DFT results

With SevenNet-l3i5 (machine-learned potential), we obtain for Ti₂Mg₂BaO₇ (#35) an atomic volume of 12 Å³/atom.